Calculated properties

Compound & Symmetry & System & Functional & Remark & Shortest O-B distance [Å] & Shortest O-Nb distance [Å] & Distance of O from the nearest ideal B site [Å] & Length of O's hop [Å] \\
\hline
hexagonal niobium diboride & P6/mmm, hexagonal & O diffusing interstitially, at the top of the highest barrier on the 3D diffusion pathway, 2 B and 3 Nb neighboring O & r2SCAN meta-GGA & the real crystal is probably full of vacancies, unlike this ideal one & 1.82 & 2.04 & 1.67 & 1.05 \\